When tetragonal Co9YZn2 (P4/mbm, #127) is calculated with r2SCAN, the Y atomic magnetic moment μ(Y) is -0.26 μ_B and the Zn atomic magnetic moment μ(Zn) is -0.05 μ_B.
When monoclinic Na3Tb2Te6Y (C2/m, #12) is calculated with r²SCAN+rVV10, the minimum Y–Te interatomic distance is 3.08 angstrom, the minimum Tb–Te interatomic distance is 3.09 angstrom and the minimum Na–Te interatomic distance is 3.21 angstrom.
When 99Ru Mössbauer spectroscopy of orthorhombic Pd2RuSe2 (Ibam, #72) is calculated with r2SCAN, the δIS (Ru, rel. to Ru metal) is -0.50 mm/s, the eQV_zz(Ru) is -0.25 mm/s, the Vzz at the Ru nucleus is -3.27 ×10²¹ V/m² and the asymmetry parameter η of the Ru EFG tensor is 0.14.
We ran r²SCAN+rVV10 on monoclinic Ba2S6Y3 (C2/m, #12) and found that its plasma energy ħω_p is 2.56 eV, its √⟨v_F²⟩ is 5.25 ×10⁵ m/s, its figure of merit ρ0λ is 40.1 ×10⁻¹⁶ Ω m², its lowest Drude plasma frequency is 2.35 eV, its largest principal plasma frequency is 2.80 eV and its ρλ product along the best axis is 34.2 ×10⁻¹⁶ Ω m².
When hexagonal NiSn2Y6 (P-62m, #189) is calculated with r2SCAN, the average Bader charge of Y is 1.25 e, the average Bader charge of Ni is -2.88 e and the average Bader charge of Sn is -2.31 e.
We ran r²SCAN + spin-orbit coupling on triclinic C11H12N4 (P-1, #2) and found that its spin splitting of the valence band is 0.00 meV, its k-linear spin-splitting coefficient of the valence band is 0.00 eV Å, its energy separation of the spin-split conduction bands is 0.00 meV and its conduction-band spin-splitting coefficient α is 0.00 eV Å.
We ran r2SCAN on orthorhombic Ag5Ba2Ga4 (Fmmm, #69) and found that its reflectance (λ = 450 nm) is 55 %, its reflectance (λ = 550 nm) is 58 %, its reflectance (λ = 633 nm) is 63 % and its reflectance (λ = 650 nm) is 64 %.
We ran r²SCAN shifted to the HSE06 gap on monoclinic Ag3F6Pd (P2_1/c, #14) and found that its 589 nm index of refraction with vibration direction nearly normal to (001) is 2.61, its index of refraction along b at a wavelength of 589 nm is 3.10 and its n(589 nm) at 9° from the a axis is 2.93.
When monoclinic Cu2Mg8Pd (C2/m, #12) is calculated with r2SCAN, the C_abs/V of a small sphere in water (400–700 nm) is 12 μm²/μm³ and the C_abs/V of a small sphere in water (700–1350 nm) is 3.0 μm²/μm³.
When monoclinic Cd2Cl6Hg (C2/m, #12) is calculated with r²SCAN+rVV10 shifted to the HSE06 gap, the lowest photon energy with direct absorption coefficient α_dir ≥ 1 μm⁻¹ is 4.25 eV, the calculated excess of the optical onset over the energy gap is 0.45 eV, the lowest photon energy with direct absorption coefficient α_dir ≥ 10 μm⁻¹ is 4.70 eV, the direct optical absorption coefficient α at λ = 589 nm is 0.00 per μm and the ideal solar cell efficiency for a 0.5 μm thick absorber with direct absorption only is 0.0 %.
We ran r2SCAN on tetragonal IrSc2Zn (P4/mmm, #123) and found that its average Bader charge of Sc is 1.56 e, its average Bader charge of Ir is -2.13 e and its average Bader charge of Zn is -0.99 e.
When monoclinic Mg2MnN4Nb (P2/m, #10) is calculated with r²SCAN + spin-orbit coupling, the magnetic polarization J (spin only) is 0.53 T.
We ran r2SCAN on Mg3Ag3AuZn2 (P-62m) and found that its real permittivity ε′ at 633 nm is -18 and its imaginary part of the dielectric constant at a wavelength of 633 nm is 13.
We ran r2SCAN on tetragonal GePt3Sn4Sr2 (P-4m2, #115) and found that its minimum Pt–Sn interatomic distance is 2.63 angstrom, its minimum Sn–Ge interatomic distance is 2.75 angstrom and its minimum Sr–Pt interatomic distance is 3.53 angstrom.
We ran r²SCAN+rVV10 on triclinic C26H28O2S4 (P-1, #2) and found that its hull distance is 137 meV per atom, its E_coh is 4.83 eV atom⁻¹ and its volumetric mass density is 1.49 g/cm3.
When monoclinic InSr5 (C2/m, #12) is calculated with r2SCAN, the ΔEf is -0.18 eV atom⁻¹.
When triclinic La6Rh4Y (P1, #1) is calculated with r2SCAN, the number of electrons in occupied 5d states per La atom is 2.2, the La 5d-band center vs. EF (occupied states) is -1.86 eV, the number of electrons in occupied 4f states per La atom is 0.2, the La 4f-band center vs. EF (occupied states) is -1.95 eV, the number of electrons in occupied 4d states per Y atom is 1.9 and the Y 4d-band center vs. EF (occupied states) is -1.93 eV.
We ran r2SCAN on triclinic MoO6PbSe (P-1, #2) and found that its compression modulus is 49 GPa.
We ran r2SCAN on tetragonal Au2InSr5 (I4/mcm, #140) and found that its reflectance (λ = 450 nm) is 63 %, its reflectance (λ = 550 nm) is 64 %, its reflectance (λ = 633 nm) is 59 % and its reflectance (λ = 650 nm) is 60 %.
We ran r2SCAN on monoclinic Au8SnZn2 (C2/m, #12) and found that its Vzz at the Zn nucleus is -4.38 ×10²¹ V/m², its asymmetry parameter η of the Zn EFG tensor is 0.67, its magnitude of the Zn quadrupole coupling constant is 12.9 MHz, its highest-frequency Zn NQR line is 3.61 MHz, its Vzz at the Sn nucleus is 18.1 ×10²¹ V/m² and its asymmetry parameter η of the Sn EFG tensor is 0.56.
We ran r2SCAN on tetragonal OSc3Zr (P4/mmm, #123) and found that its free-carrier plasma energy without interband screening is 2.37 eV, its smallest principal value of unscreened ħω_p is 2.25 eV, its energy of the lowest plasmon mode is 7.73 eV, its LSPR quality factor −ε′/ε″ (λ = 633 nm) is 0.14, its total solar absorptance of an opaque surface is 48 % and its luminous transmittance of a 10 nm thick film is 35 %.
When NaFe3(PO4)3 (C2/c) is calculated with r²SCAN+U, the effective mass of electrons is 21.00 mₑ.
We ran r2SCAN on La2IrZn7 (P-4m2) and found that its free-carrier plasma energy without interband screening is 4.09 eV, its smallest principal value of unscreened ħω_p is 2.63 eV, its energy of the lowest plasmon mode is 12.79 eV, its LSPR quality factor −ε′/ε″ (λ = 633 nm) is 0.52, its total solar absorptance of an opaque surface is 33 % and its luminous transmittance of a 10 nm thick film is 30 %.
We ran r2SCAN on tetragonal AgAuPd (I4mm, #107) and found that its number of electrons in occupied 4d states per Pd atom is 9.5, its Pd 4d-band center vs. EF (occupied states) is -2.08 eV, its number of electrons in occupied 4d states per Ag atom is 9.9, its Ag 4d-band center vs. EF (occupied states) is -4.41 eV, its number of electrons in occupied 5d states per Au atom is 9.8 and its Au 5d-band center vs. EF (occupied states) is -4.18 eV.